At the PBEsol+D3(BJ) level, Cd5HgTe6 in R3 shows a calculated widest gap near the Fermi level of 0.316 eV and a calculated gap between filled and empty levels of 0.316 eV. At the HSEsol level, a (100)-oriented surface of Sb5Se5S2 in C2/m, no. 12 (13.1 Å slab) shows a calculated band gap of 0.00 eV. According to LDA, the point defect Vac(N)× (next to 5 Mo and 1 V) in Ti2VMo5N4 in Pmm2, no. 25 (24 atoms/cell) has a density of states within about 0.4 eV of the Fermi level of 0.601 states/eV per atom. At the PBEsol level, Mg2AgAlS4 in I-42m, no. 121 shows a calculated band gap of 2.33 eV. According to r²SCAN+rVV10, LiSnBr3 in Cmc2_1, no. 36 has a volume of 31.2 Å³ per atom. According to r²SCAN-L, the (100) surface of CsBeF3 in P212121 (9.6 Å film) has an ionization energy of 6.78 eV. At the r²SCAN level, the point defect Sc(Nb)× in ScNbCo2Sb2 in Pmn2_1, no. 31 (24 atoms/cell) (remark: doubtful: the moment doesn't fit the electron count, so bands are partly filled on this k-mesh) shows a net spin moment of the cell of 1.253 μB and a largest spin moment on one atom of 0.215 μB. At the PBEsol level, Zn3Al3As2PS3 in Cm, no. 8 shows a volume of 20.7 Å³ per atom.